Ga4Sb3As (space group I-42m) by r²SCAN+rVV10 => bulk modulus B 60 GPa
As8 Au2 La4 Li1 (space group P1) by r²SCAN => bulk modulus B 70 GPa